| Compound | Method | Remark | Closest Ag contact distance at the base of the step [Å] | q_Bader at the step foot [e] | Absolute Hirshfeld spin moment at the foot of the step [μB] |
|---|---|---|---|---|---|
| Ni/Ag(100), single adatom at a close-packed step | r2SCAN+rVV10 | the adatom is metastable, as it's lower once it enters or rearranges the surface; functionals disagree on its spin | 2.54 | 0.11 | 1.01 |